Computed values

PBEsol run on monoclinic Al1 As2 Ga2 In1 Sb2 (space group No. 12) finished: energy of mixing from GaAlAsSb and GaInAsSb in the P2/m structure = -2.925 meV/atom